First-principles data

crystal; space group; functional; remark; energy of mixing ΔE_mix (reference states: CaIrO3 and CaRuO3, both in space group Cmcm) [meV/atom]
Ca2RuIrO6; C2/m, no. 12; PBEsol; doubtful; 1.668